Simulation summary

We ran r²SCAN on cubic NiGaSn(110) (F-43m) (no spin) and found that its surface energy per unit area is 1.05 J/m2.

We ran r²SCAN on orthorhombic LaIrIn2(170) (Cmcm) and found that its surface energy per unit area is 0.93 J/m2.